We ran r2SCAN on HSE06 geometries on a complex of a substitutional Li impurity at the Mg site and a H interstitial defect (Li_Mg–Hᵢ) in rock salt magnesium monoxide (charge -1, spin 1/2, about C3v symmetry, nucleus: Mg with 1 H at 1.97 Å and 6 O at 2.10 to 2.14 Å, 1.97 Å from the atom with the most spin, mean of 3 alike) (remark: this charge is never the stable one) and found that its ²⁵Mg quadrupolar coupling constant C_Q is 0.91 MHz and its N↑ − N↓ in the atom's Voronoi cell is -0.001 electrons.